Simulation summary

RPBE predicts that a single Rh adatom at a close-packed step of Ni(100) has an adsorption energy difference between the foot of the step and the terrace (step minus terrace, negative if the step is favored) of -0.365 eV.